PBEsol predicts that Hf2TaTiSi4 in Pm has an average Ta-site bond length (7 nearest neighbors) of 2.687 Å.
PBEsol gives monoclinic TiTaSiGe in Pm, no. 6 an average Ta-site bond length (7 nearest neighbors) of 2.657 Å.
PBEsol gives TaZrTi2Si4 in Pm an average Ta-site bond length (7 nearest neighbors) of 2.649 Å.
PBE gives monoclinic MoTa₃Si₄ in Pm, no. 6 an average Ta-site bond length (7 nearest neighbors) of 2.651 Å.
PBEsol gives monoclinic TaZrSiGe in Pm, no. 6 an average Ta-site bond length (7 nearest neighbors) of 2.707 Å.
PBEsol predicts that β-TaNO in P2₁/c, no. 14 has an average Ta-site bond length (7 nearest neighbors) of 2.088 Å.
PBEsol gives monoclinic Ti₄TaHf₃Si₈ in Pm, no. 6 an average Ta-site bond length (7 nearest neighbors) of 2.668 Å.